DFT results

the reaction TiBr4* + SiI3* → TiBr3* + SiBrI3* on Si/Ti-terminated C54-TiSi2(131) (axes a < b < c); rev-vdW-DF2 (remark: a reactant or product has no intact minimum; further bonds break past the saddle); titanium-bromine distance in the activated complex (bond being broken): 3.81 Å; d(Br–Si) at the transition state for the incipient bond: 3.31 Å; magnitude of the TS imaginary frequency with the slab atoms held fixed: 47 cm-1; net QTAIM charge on the adsorbate in the transition state: -1.31 e; ZPE correction to the forward barrier: -0.01 eV